Calculated properties

## Ti$_{6}$MoCo$_{5}$ intermetallic in C2/m, Al$_{Co}$ (site 2 of 3), substituted fraction x = 1/15
r2SCAN results
spin polarisation near the Fermi level: 52.36 %
largest spin moment on one atom: 1.404 μB

## orthorhombic Br2ITi in Cmcm
v2-sregTM results
remark: doubtful
spin polarisation near the Fermi level: 21.85 %

## WPt$_{14}$Pd intermetallic in P4/mmm, Ni$_{Pt}$ (site 1 of 5), substituted fraction x = 1/28
r2SCAN results
spin polarisation near the Fermi level: -3.62 %

## Sc$_{2}$Co$_{3}$Al intermetallic in R$\bar{3}$m, Cd$_{Al}$, substituted fraction x = 1/4
r2SCAN results
spin polarisation near the Fermi level: -23.92 %
net spin moment of the cell: 15.59 μB
largest spin moment on one atom: 1.665 μB